First-principles data

crystal  space group  case  measured  functional  remark  result
GaAlAsSb  Pmm2  uniaxial strain ε = -2% along [100]  -  PBE  -  longest Al–neighbour distance in the first coordination sphere 2.654 Å; avg. transverse strain ε<sub>T</sub> 0.470 %
Y<sub>2</sub>RuMnO<sub>6</sub>  Fm-3m  -  -  PBE+U  -  total magnetic moment per atom 0.46 μ_B/atom
Sc<sub>3</sub>GaO<sub>6</sub>  R3  at a pressure of 5 GPa  -  CHGNet 0.3.0 (machine-learned potential)  -  average volume per atom 11.8 Å³ per atom
SnSiO4  Cmmm  +2.25% shear strain between [100] and [010]  -  PET-OMat-S (machine-learned potential)  -  lowest ω<sub>opt</sub>(Γ) (< 0 if imaginary) 146.8 cm^-1
W2Rh3Co3  Amm2  +3% uniaxial strain along [001]  -  PBEsol  -  lattice parameter a 4.174 Å; cell parameter along the b axis 5.256 Å; c lattice constant 9.359 Å; ρ 13.80 g/cm3; mean nearest-neighbour distance 2.571 Å; shortest Co nearest-neighbour distance 2.550 Å
Sr<sub>2</sub>PbSnO<sub>6</sub>  P4/mmm  -  -  LDA  doubtful  density of states N(E) averaged over approximately E<sub>F</sub> ± 0.2 eV 0.013 states/eV per atom
Ga2AlN3  Immm  -1% uniaxial strain along [001]  -  r2SCAN  -  hole effective mass (harmonic mean over directions) 0.574 m₀; strain energy 1.367 meV atom⁻¹; σ (uniaxial, tension positive) -4.742 GPa
ZrWC<sub>2</sub>  P-6m2  -  -  PBEsol  -  density of states N(E) averaged over approximately E<sub>F</sub> ± 0.2 eV 0.644 states/eV per atom; average band velocity magnitude at E<sub>F</sub> 3.094 10⁵ m/s
Mn<sub>2</sub>Co<sub>2</sub>N  Cmmm  -  -  PW91  -  density of states N(E) averaged over approximately E<sub>F</sub> ± 0.2 eV 0.702 states/eV per atom; spin polarisation in the vicinity of the Fermi level 29.85 %; maximum local spin moment 2.457 μ_B
Al8C3N4  R-3m  at 10 GPa  -  PBEsol  -  density of states N(E) averaged over approximately E<sub>F</sub> ± 0.4 eV 0.094 states/eV per atom
SnGe<sub>3</sub>O<sub>8</sub>  Immm  -  -  PBE  -  ρ 6.132 g/cm3; mean nearest-neighbour distance 1.923 Å; lattice parameter a 5.993 Å; cell parameter along the b axis 6.429 Å; c lattice constant 6.531 Å; average nearest-neighbor distance at the 6-coordinate Sn site 2.049 Å
NaCl-type AgF  -  uniaxial strain ε = +1.2% along [001]  unstrained AgF (rocksalt, Fm-3m): band gap 2.8 eV (indirect)  PBEsol  -  computed energy band gap 0.00 eV
BaAg<sub>2</sub>SnS<sub>4</sub>  I222  +1% biaxial (001) strain at constant perpendicular cell length  -  PBEsol  doubtful: the gap is so narrow that the bands may be inverted  average electron effective mass 0.31 m₀
Hg<sub>2</sub>Cd<sub>2</sub>S<sub>3</sub>Se  P3m1  -0.5% equibiaxial strain in (11-20)  -  revTPSS  -  computed energy band gap 0.00 eV
bcc As  -  -  -  LDA  -  density of states N(E) averaged over approximately E<sub>F</sub> ± 0.4 eV 0.520 states/eV per atom; relative energy vs. the Pm-3m polymorph 317.1 meV atom⁻¹
Mo<sub>4</sub>S<sub>5</sub>Se<sub>3</sub>  P3m1  -  -  GFN1-xTB (tight binding)  doubtful: it relaxed to a cell whose proportions differ from the given one's by over 8%  hole effective mass (harmonic mean over directions) 1.598 m₀